First-principles data

| Crystal | Space group | System | Method | Remark | Lowest zone-centre optic mode frequency (negative when imaginary) [cm⁻¹] |
|---|---|---|---|---|---|
| Fr2BaSrF6 | Fm-3m, no. 225 | -2% (111) biaxial strain | PBEsol | doubtful: the cell may not be fully relaxed | -75.57 |